DFT results

Within DFT (PBEsol), VW3C4 (Fmm2) is found to have an electronic DOS in a window of about ±0.4 eV centered on the Fermi energy of 0.453 states/eV per atom and an excess enthalpy over a mechanical mixture of P-6m2 VC and P-6m2 WC of 4.618 meV/atom.
Within r²SCAN+rVV10, the Co3Zn(11-20) surface (P-6m2) (5.0 Å thick film) is found to have an electronic DOS in a window of about ±0.2 eV centered on the Fermi energy of 0.679 states/eV per atom and a largest local magnetic moment (spin contribution) of 2.089 μB.